Calculations on Y3ZnAl2 in P-3m1 with PBEsol yield a density of states within about 0.4 eV of the Fermi level of 0.556 states/eV per atom, a shear modulus (Hill average) of 41.06 GPa, a Young's modulus (Hill average) of 102.8 GPa, an elastic constant C11 of 141.7 GPa, an elastic constant C12 of 41.14 GPa and an elastic constant C13 of 24.46 GPa. Calculations on a neutral Nb vacancy defect (site 5 of 5) in tantalum niobium antimonide (TaNb14Sb) in P4/mmm (supercell of 32 atoms) with r2SCAN yield a density of states within about 0.4 eV of the Fermi level of 1.077 states/eV per atom. With HSE06, we obtain for Zr substituting for Fe (4-fold site) in magnetite (Fe3O4) in Fd-3m (1 out of 12) a density of states within about 0.4 eV of the Fermi level of 0.077 states/eV per atom, a spin polarisation near the Fermi level of -100 %, a net spin moment of the cell of 50 μB and a largest spin moment on one atom of 4.025 μB. With rev-vdW-DF2, we obtain for NbTi3O8 in Pmm2 a density of states within about 0.4 eV of the Fermi level of 0.492 states/eV per atom.